{"compound": "a Si dangling bond (backed by two O and one Si) near the interface of SiO2 on Si(001) (model 2)", "system": "0.9 Å into the amorphous SiO2 from interface 1, total charge 0, reaction: Si-F → bare Si + F in a nearby bond", "method": "HSE06 + transition-state theory with a kT/h prefactor", "remark": "one path at one site in one model; a route with other bond changes is lower; not checked against measurements", "log₁₀ of the forward reaction rate constant, s⁻¹, at 125 °C": -26.7, "log₁₀ of the forward reaction rate constant, s⁻¹, at 400 °C": -10.3}
{"compound": "fluorinated wurtzite ZnO(0001), with 5.6 bridging F per nm²", "system": "recoil ejection of O from the surface, O atom 1.69 Å below the topmost atom, with 4 O-Zn bonds to the surface, recoil along the outward surface normal, 1.08 nm² cell, 0 K", "method": "r²SCAN+rVV10 on r²SCAN geometries", "remark": "not checked against measurements", "neutral O removal energy at frozen geometry [eV]": 7.06}
{"compound": "thermal ALD of NiSi2 on Si-terminated NiSi2(111) from Ni(EtCp)2, then SiH3Cl", "system": "doses: 10 Pa for 2 s then 100 Pa for 10 s, with 5 s purges", "method": "a mean-field microkinetic model on optB88-vdW//rev-vdW-DF2 (worse than guessing on published processes)", "remark": "this model missed its lab check; growth from the precursor alone may be false; the model has no sink for the precursor's carbon, so any that stays limits growth; saturation is unsure, as dense layers rebuild the surface; no growth of NiSi2; that may be false, as this functional puts deposition too far uphill; deposition starts late, within 200 more cycles", "net growth per cycle (GPC) of Ni at 100 °C [atoms/nm²]": 0.00, "net growth per cycle (GPC) of Si at 100 °C [atoms/nm²]": 0.00}
{"compound": "step N₂O* → NO* + N* on DMBD-precovered Ru(0001) (1.3 DMBD/nm²)", "system": "1.59 nm² cell, dmbd: 2,3-dimethylbutadiene", "method": "RPBE//rev-vdW-DF2", "remark": "not checked against measurements", "reaction energy at infinite separation of the adsorbed species [eV]": -2.24}
{"compound": "α-quartz SiO₂", "system": "interstitial B atom, net spin moment: 1 μB for charge +2, 0 μB for charge +1, metastable defect configuration for charge +1", "method": "HISS", "remark": "one charge is never the lowest (negative U); such values missed their lab check", "reorganisation energy λ for q = +2, starting at the q = +1 equilibrium geometry [eV]": 3.48, "reorganisation energy λ for q = +1, starting at the q = +2 equilibrium geometry [eV]": 2.55}
{"compound": "the aqueous cleavage of the Sc-O bond of Sc(OH)2(H2O)-OSi(OH)3 (a cluster model of a silicate of Sc) by OH⁻", "system": "3 further explicit waters, etchant at 1 mol/L, hydrolysis", "method": "r²SCAN-D4/SMD//B3LYP-D4", "remark": "this method missed its lab check; the change with temperature is unreliable; the metal has fewer neighbors than in many solids, so may react far more easily than its film; the metal may hold too few waters; ωB97M-V's barriers on metals are below measured ones; forms with a further bridge, which can be much lower, were left out", "base-10 logarithm of the per-bond Eyring rate in s⁻¹ at 80 °C and an etchant concentration of 1 mol L⁻¹": 7.1}
{"compound": "amorphous In-Ga oxide (In:Ga = 1:5)", "system": "Ga atom (with a share of the trapped electrons; neighbours O at 1.95, 1.96, 1.97 and 2.01 Å; nearest metal Ga at 2.50 Å; 1.85 Å from the defect) at an O vacancy (charge 0; the missing O was bonded to 4 Ga; nearest metals Ga at 1.9 Å, Ga at 1.9 Å, Ga at 2.4 Å, Ga at 2.8 Å and Ga at 3.1 Å)", "method": "LAK on r²SCAN geometries", "remark": "such values missed their lab check; a learned potential made the glass; includes a lasting rearrangement of the glass", "⁷¹Ga quadrupole coupling constant (C_Q) [MHz]": 23.5, "asymmetry η_Q of the quadrupole coupling tensor": 0.24}
{"compound": "β-phase Si₃N₄ (0001) surface functionalized with OH at 6.0 groups/nm² and NH at 6.0 groups/nm²", "system": "etch step (*N)2(*NH)SiF + HF(g) → (*N)2SiF2···*NH2 (HF adding across the Si-N back bond (to *NH)), simulation box with 1.50 nm² in-plane area", "method": "transition-state theory on HSE06-D3(BJ)//r²SCAN+rVV10 with a CCSD(T) cluster correction", "remark": "r2SCAN+rVV10 missed its lab check on barriers; the surface is metastable, as it has a lower form", "log10 of the forward rate constant (s⁻¹) at 25 °C, starting from the adsorbed reactant": -13.6, "log10 of the forward rate constant (s⁻¹) at 250 °C, starting from the adsorbed reactant": -2.5, "log10 of the forward rate constant (s⁻¹) at 600 °C, starting from the adsorbed reactant": 3.4}
{"compound": "a-In₂O₃", "system": "O atom (bonded to 4 In at 2.04 to 2.38 Å), quenched structure 5, no defects", "method": "LAK on r²SCAN geometries", "remark": "such values missed their lab check; a learned potential made the glass", "oxygen-17 quadrupolar coupling C_Q [MHz]": 3.32}
{"compound": "the reaction 5 Ti(CH3)Cl3(g) + 11 Si2H6(g) → Ti5Si3(s) + 15 SiH3Cl(g) + 4 SiH4(g) + 5 CH4(g)", "method": "RPBE//rev-vdW-DF2", "remark": "this method missed its lab check, putting depositions too far uphill", "ZPE-uncorrected reaction energy (electronic energies only) [eV]": -3.48, "Gibbs free energy of reaction at 200 °C and 1 bar partial pressure of each gas [eV]": -6.62, "Gibbs free energy of reaction at 300 °C and 1 bar partial pressure of each gas [eV]": -7.32, "Gibbs free energy of reaction at 400 °C and 1 bar partial pressure of each gas [eV]": -7.99}
{"compound": "oxygen vacancy in amorphous In–Ga–Zn–O (In:Ga:Zn = 2:1:2)", "method": "DD-PBE0", "remark": "a learned potential made the glass; not checked against measurements; leaves out sites that trap nothing; some of its traps are shallow in r2SCAN, and may ionise in a larger cell", "SD of the (+2/0) CTL over sites, with any downhill hop taken in both charge states [eV]": 0.36}
{"compound": "bare monoclinic HfO2(001)", "system": "surface Hf atom (bonded to 5 O, and to O of the adsorbate; 0.8 Å below the adsorbate-free surface's top heavy atom; one of 2 alike) beside intact adsorbed Si(OEt)4, coverage 0.95 per nm²", "method": "r²SCAN ΔSCF on r²SCAN+rVV10 geometries", "remark": "its lab check passed, but had no case like this; the surface is metastable, as it has a lower form; partly dissociated, with a bond stretched by over 18%; its calibration, in a metal, may not carry over; at best metastable, as a reacted form is lower; less sure for a transition metal in a compound", "Hf 4f7/2 core-level binding energy (CLBE, from the surface's pre-adsorption vacuum level, aligned to one measured peak) [eV]": 22.13}